Q: What does ωB97M-V/SMD//B3LYP-D4 with no outer waters give for the aqueous [Fe(C$_{2}$H$_{7}$O$_{7}$P$_{2}$)(H$_{2}$O)$_{5}$]⁺ ion (octahedral, quintet, ligand bound by 1 phosphoryl O, protonated at alcohol O and phosphoryl O ×3; ligand, in any protonation state: 1-hydroxyethane-1,1-diphosphonate)?
A: The Wiberg bond index between Fe and the ligand's phosphoryl O is 0.23, the lowest Fe–OH2 Wiberg bond index is 0.14 and the WBI_max(Fe–OH₂) is 0.15.